Simulation summary

| Crystal | Case | Functional | Remark | Shortest bond from adsorbate Cr to surface Ru [Å] |
|---|---|---|---|---|
| Cr(CO)6/(2×2)-O/Ru(0001) with a quarter monolayer of hcp-site O | adsorbed as the whole molecule, 0.99 per square nanometre | rev-vdW-DF2 | at best metastable, as a reacted form is lower in r2SCAN+rVV10 | 2.74 |